Computed values

Compound, Symmetry, Functional, Remark, Result, experiment
TmZnAl, "P63/mmc, no. 194", r²SCAN, -, reflectance (λ = 450 nm) 37 %; reflectance (λ = 550 nm) 44 %; reflectance (λ = 633 nm) 56 %; reflectance (λ = 650 nm) 58 %, -
Ta3Zn3C, "Fd-3m, no. 227", r²SCAN, -, bare plasma frequency ω_pl 1.71 eV; √⟨v_F²⟩ 2.27 ×10⁵ m/s; λ × ρ_0 41.9 ×10⁻¹⁶ Ω m², -
quartz (silicon(IV) oxide), "P3221, no. 154", HSE06, -, theoretical VBM–CBM gap 7.78 eV, "band gap = 9.0 eV (quartz, approximate)"
RbLuO2, "R-3m, no. 166", r²SCAN, -, number of electrons in occupied 4p states per Rb atom 5.9; normalized first moment of the occupied Rb 4p projected density of states about the VBM -10.43 eV; number of electrons in occupied 5d states per Lu atom 1.3; normalized first moment of the occupied Lu 5d projected density of states about the VBM -2.17 eV; number of electrons in occupied 4f states per Lu atom 14; normalized first moment of the occupied Lu 4f projected density of states about the VBM -1.76 eV, -
BiZn2SbO6, R3, r²SCAN, -, E_form -1.50 eV atom⁻¹, -
TaNb12Pt3, "Pmmm, no. 47", r²SCAN, -, C44 73.5 GPa; C55 76.2 GPa; C66 73.6 GPa, -
Sr2Pt4InAl3, P-4m2, r²SCAN, -, DOS at the Fermi level (SOC included) 0.44 per eV per atom, -
Hg2TeS, "R3m, no. 160", HSE06, -, theoretical VBM–CBM gap 0.00 eV, -
CaNbF6, C2/m, HSE06, -, magnitude of the largest Nb magnetic moment within atomic spheres 0.50 μB, -
Zr3Pd4Zn2, C2/m, r²SCAN, elastically unstable, C11 200 GPa; C12 122 GPa; C13 106 GPa; C22 217 GPa; C23 85.7 GPa; C33 194 GPa, -
Rb2TlPa3Se8, Cm, r2SCAN+rVV10, -, DOS at the Fermi level (SOC included) 0.37 per eV per atom, -
La8AsP3Se4, R-3m, r2SCAN+rVV10, -, bulk modulus B_0 76 GPa, -
La2Cu4Ga3Sn, "P-4m2, no. 115", r²SCAN, -, La 5d projected DOS at the Fermi level (states/eV per La atom) 0.90; La 4f projected DOS at the Fermi level (states/eV per La atom) 0.086; Cu 3d projected DOS at the Fermi level (states/eV per Cu atom) 0.13; Ga 4s projected DOS at the Fermi level (states/eV per Ga atom) 0.040; Ga 4p projected DOS at the Fermi level (states/eV per Ga atom) 0.53; Sn 5s projected DOS at the Fermi level (states/eV per Sn atom) 0.033, -
Sc5Mg, "Cm, no. 8", r²SCAN, -, cell volume per atom 24.6 A^3/atom, -
Zr3Ru4Sn, "R-3m, no. 166", r²SCAN, -, Zr–Ru nearest-neighbor distance 2.77 angstrom; Ru–Sn nearest-neighbor distance 2.82 angstrom, -
Li2Ba2RuO6, "C2/m, no. 12", r²SCAN, -, cell volume per atom 12.7 A^3/atom, -